compound  space group  method  ΔEf [eV per atom]  expt.
HgBe₄Po₄Te  I-4  r2SCAN meta-GGA  -0.16  -
Hf₂PbSiO₈  I-42m  r2SCAN meta-GGA  -2.81  -
CoVO3  P-1  r²SCAN+U  -2.00  -
Tl2In2SeS3  Fmm2  r²SCAN+rVV10  -0.68  -
Al₃SbBr₆  P2₁  r²SCAN+rVV10  -0.98  -
β-TeO2  Pbca  r²SCAN+D4  -1.10  formation enthalpy -77.1 kcal/mol (tellurite)
CuRbTe  P6₃/mmc  r²SCAN+rVV10  -0.68  -
IrOsSiP₇  P2₁  r2SCAN meta-GGA  -0.51  -
MoCr₂O₆  P-42₁m  r²SCAN+U  -2.13  -
InAuPtYb  F-43m  DFT (PBEsol)  -0.69  -
Mn₂Mg₅O₈  Immm  HSE06 hybrid DFT  -2.48  -
TiAlRbO₄  Pna2₁  r2SCAN meta-GGA  -3.05  -
TaTiC  P-1  r2SCAN meta-GGA  -0.70  -
In3AlSb2As2  Pm  r²SCAN+rVV10  -0.30  -
FeNb₂B₂  P4/mbm  r2SCAN meta-GGA  -0.66  -
Ta₂AgLaO₇  Imma  r2SCAN meta-GGA  -2.92  -